Simulation summary

We ran LDA on MgZn (P-6m2, No. 187) (under biaxial strain of -0.75% in the (0001) plane) and found that its lowest optical phonon at the zone centre (negative if imaginary) is 142.7 cm⁻¹.